When B3C5Ce2U2 [Pmm2] is calculated with DFT-r2SCAN, the ρ_calc is 9.561 g/cm³, the average nearest-neighbor distance is 1.817 Å, the length of lattice vector a is 3.303 Å, the lattice constant b is 3.719 Å, the lattice parameter c is 12.00 Å and the average distance d_avg from U to the 11 nearest atoms is 2.659 Å.

We ran PET-MAD-S 1.6 (machine-learned potential) on Y6PdBi2 [P-62m] and found that its second-order elastic constant C44 is 39.54 GPa, its Poisson's ratio (Hill) is 0.272, its aggregate compressional wave velocity VP is 3.822 km/s, its shear sound speed (polycrystalline) is 2.139 km/s and its Debye temperature (elastic) is 232.4 K.

When a Ge dopant on an In site (Ge_{In}) in Mg2AuIn intermetallic [P4/mmm] (1 of 8 replaced) is calculated with DFT (LDA) (remark: doubtful: it includes the strain energy of another functional's geometry), the energy of substitution is 0.07 eV.

When a (110) slab of Mg2AuAg intermetallic [Fm-3m] (film 6.9 angstroms in thickness) is calculated with SevenNet-l3i5 (machine-learned potential), the surface energy is 0.65 J/m^2.

We ran DFT-r2SCAN on the manganese tin sulfide Mn2SnS4 [Cmmm] and found that its highest spin magnetic moment among all atomic sites is 4.426 Bohr magnetons.

We ran DFT-HSE06 on a (001) slab of titanium molybdenum nitride Ti4MoN4 [I4/m] (film 8.4 angstroms in thickness) and found that its mean density of states in a window of roughly ±0.2 eV centred on EF is 0.358 states/eV per atom.

We ran r²SCAN+D4 on a neutral Al vacancy (site 4 of 4) in Ga2Al4N3P3 [Cm] (48-atom cell) (remark: doubtful) and found that its net magnetic moment of the simulation cell (spin only) is 0.333 Bohr magnetons and its highest spin magnetic moment among all atomic sites is 0.034 Bohr magnetons.

We ran DFT-r2SCAN on a LaO6SbSn(11-20) slab [P312] (film 10.7 angstroms in thickness) and found that its electron affinity (EA) is 4.20 eV.

We ran DFT-r2SCAN on BaFeLaNbO6 [I-4] (remark: doubtful: the run may have ended in a false, metastable or unconverged electronic or spin state) and found that its mean density of states in a window of roughly ±0.4 eV centred on EF is 0.278 states/eV per atom and its highest spin magnetic moment among all atomic sites is 3.701 Bohr magnetons.

We ran rVV10 on Sc2Sb2Se3Te3 [Cm] and found that its min. optical phonon freq. at Γ (imag. as negative) is 43.14 cm-1.

When a neutral vacant Cu site (Va_{Cu}) in copper oxide CuO [P4_2/mmc] (+1.5% biaxial strain in the (001) plane, 32-atom supercell) is calculated with DFT-PBEsol, the mean density of states in a window of roughly ±0.4 eV centred on EF is 0.526 states/eV per atom.

When a Pb2SeTe(010) slab [C2/m] (film 11.1 angstroms in thickness) is calculated with DFT-HSE06, the surface energy is 0.37 J/m^2.

When Sr3Mg2Al4 intermetallic [C2/m] is calculated with DFT-HSE06, the mean density of states in a window of roughly ±0.2 eV centred on EF is 0.446 states/eV per atom.

When Mg3TaPd4 [P4/mmm] is calculated with DFT-PBEsol, the bulk modulus B0 is 126 GPa.

We ran DFT (LDA) on Ga substituting for Ge in GeI2 [P63mc] (1 in 8) (remark: doubtful: it includes the strain energy of another functional's geometry) and found that its energy of substitution is 0.15 eV.

We ran HISS on a (110)-oriented slab of PdSn intermetallic (t ≈ 10 Å, outermost Sn atoms replaced with Pb) and found that its mean density of states in a window of roughly ±0.2 eV centred on EF is 0.260 states/eV per atom.